Simulation summary

When RuRh$_2$In$_3$ (space group I4/mmm) (ε$_{biax}$ = +2.25% in the (001) plane) is calculated with PET-MAD-S 1.6 (machine-learned potential), the volume is 16.9 Å^3/atom.

When LuCu$_2$O$_4$ (space group I4$_1$/a) (-1% uniaxial deformation along [001]) is calculated with r2SCAN meta-GGA, the computed band-gap energy is 0.00 eV.

When CuIn$_2$PSe$_2$ (space group I$\bar{4}$m2) is calculated with HISS, the computed smallest valence-to-conduction band gap at the same k-point is 1.202 eV.

When Rb2CuAgHfTe4 (space group C222) (at 1 GPa) is calculated with GGA-PBEsol, the volume is 30.7 Å^3/atom.

We ran MS-PBEl on YPt$_2$Sn (space group P6$_3$/mmc) (-3% uniaxial deformation along [1$\bar{1}$00]) and found that its density of states within about 0.2 eV of the Fermi energy is 0.423 states/eV per atom.

When ordered Ba$_{0.8}$Ca$_{0.2}$O (space group I4/m) is calculated with r2SCAN meta-GGA, the elastic Debye temperature θ$_D$ is 326.3 K.

We ran DFT-LDA on orthorhombic BeSiN2 (space group Pna21) (-1% biaxial strain in the (010) plane) and found that its electron effective mass is 0.47 m0.

We ran r2SCAN meta-GGA on Cs$_2$N$_3$I (space group P4/mbm) (same cell size and shape as Cs$_2$N$_3$Br) and found that its C33 is 32.31 GPa, its C44 is 13.10 GPa, its Poisson's ratio (Voigt–Reuss–Hill average) is 0.305, its isotropic aggregate V$_P$ is 2.973 km/s, its v$_t$ (polycrystal) is 1.575 km/s and its elastic Debye temperature θ$_D$ is 172.9 K.

We ran r2SCAN meta-GGA on Zr$_2$CoNi$_3$Ge$_3$ (space group Amm2) (ε$_{biax}$ = +1% in the (001) plane) and found that its density of states within about 0.2 eV of the Fermi energy is 0.650 states/eV per atom, its ΔE vs. the undeformed cell is 3.040 meV/atom and its average in-plane normal stress (+ tensile, − compressive) is 3.311 GPa.

When In$_4$GaAlN$_3$As$_3$ (space group Cm) (at 10 gigapascals) is calculated with r2SCAN meta-GGA, the d$_{max}$ from N to its first coordination shell is 2.271 Å and the volumetric strain is -8.977 %.

When ZrHf$_2$Al$_4$ (space group I4/mmm) is calculated with AM05, the E$_{form}$ is -0.36 eV/atom.

We ran HSE06 hybrid DFT on In$_2$Al$_4$As$_5$Sb (space group P3m1) (at 8 gigapascals) and found that its computed band-gap energy is 1.16 eV.

When Lu$_3$ScSb$_4$ (space group Pm$\bar{3}$m) (-3% uniaxial deformation along [111]) is calculated with r2SCAN meta-GGA, the R(589 nm) is 41.00 %, the index of refraction at 589 nm is 3.612, the index of refraction at 193 nm is 1.540 and the optical constant k at λ = 193 nm is 1.993.

When Ga2AlNAs2 (space group P3m1) is calculated with HSE06 hybrid DFT (remark: doubtful: it includes the strain energy of another functional's geometry), the E$_{form}$ is -0.27 eV/atom.

We ran rev-vdW-DF2 on TiZrSnS6 (space group R-3) (R-3 order with 100% unlike pairs) and found that its volume is 21.7 Å^3/atom.

When BaSrPdAg$_3$Ga$_4$ (space group I2$_1$2$_1$2$_1$) is calculated with r2SCAN meta-GGA, the density of states within about 0.4 eV of the Fermi energy is 0.506 states/eV per atom.